According to PBE0, Tl11AuPa4F32 (P1) has a mean atomic volume of 20 Å3/atom.

According to DFT-r2SCAN, Ag6Sn6WSb3Te16 (R-3m) has a mean atomic volume of 29 Å3/atom.

At the r2SCAN+U level, MoKO2 (R-3m) shows a mean atomic volume of 14 Å3/atom.

According to DFT-r2SCAN, Ba3O4 (P4/nmm) has a mean atomic volume of 19 Å3/atom.

According to HSEsol, SnZn13Cd7Mg7Te28 (C2) has a mean atomic volume of 31 Å3/atom.

At the r2SCAN+rVV10 level, Ta3CdCaTl3O14 (R-3m) shows a mean atomic volume of 13 Å3/atom.

At the DFT-r2SCAN level, La2RhCu2 (Cmcm) shows a mean atomic volume of 22 Å3/atom.

According to r2SCAN+rVV10, PtLu6I10 (P-1) has a mean atomic volume of 36 Å3/atom.

At the DFT-r2SCAN level, VNbSn2B4O6N4 (P312) shows a mean atomic volume of 15 Å3/atom.

At the DFT-r2SCAN level, Ga9As8N (P1) shows a mean atomic volume of 21 Å3/atom.

At the DFT-r2SCAN level, TiRhLaPbO6 (R3) shows a mean atomic volume of 12 Å3/atom.

At the DFT-r2SCAN level, AgHf3Ti8S16 (P-3m1) shows a mean atomic volume of 19 Å3/atom.